* cubic intermetallic ZrIr2Zn (Fm-3m, cubic): DFT (r2SCAN) bulk modulus B 221 GPa
* tetragonal AlGeNaTe4 (I-4, tetragonal): r2SCAN+rVV10 shear modulus 8 GPa, tensile modulus 22 GPa
* tetragonal hafnium zirconium nitride (HfZr2N4) (I-42d, tetragonal): DFT (r2SCAN) formation energy -1.76 eV atom⁻¹
* monoclinic BeCN2Si2 (Cm, monoclinic): hybrid DFT (HSE06) atomic volume 8.9 Å3/atom